First-principles data

Q: What does r²SCAN+rVV10 give for ordered In0.5Ga0.25Al0.25Sb [P-42m]?
A: The E_f is -0.19 eV per atom.

Q: What does r2SCAN give for AlRuTiW [F-43m]?
A: The E_f is -0.18 eV per atom.

Q: What does PBEsol give for half-Heusler LuPdSb?
A: The E_f is -1.08 eV per atom.

Q: What does optB88-vdW give for AlN2Ru [P-4m2] (remark: doubtful: it includes the strain energy of another functional's geometry)?
A: The E_f is -0.46 eV per atom.